Within VASP (mBJ), a 14-µm-thick zinc-blende BP drift layer with a doping concentration of 2×10¹⁵ cm⁻³ (remark: an upper limit) is found to have a log10 of the tunnelling current at breakdown of -20 A/cm².

2H-SiC with a thickness of 10 µm and a doping density of 5 × 10¹⁶ cm⁻³ was studied in VASP (PBE) (remark: an upper limit), where its log10 of the tunnelling current at breakdown equals -20 A/cm².

Within VASP (PBE), a 16-micron film of diamond-structure carbon containing 4 × 10¹⁵ dopants per cm³ (remark: an upper limit) is found to have a log10 of the tunnelling current at breakdown of -20 A/cm².

a 1.7-µm-thick Ga2AsP layer doped at 1 × 10¹⁵ cm⁻³ was studied in VASP (mBJ) (remark: an upper limit), where its log10 of the tunnelling current at breakdown equals -20 A/cm².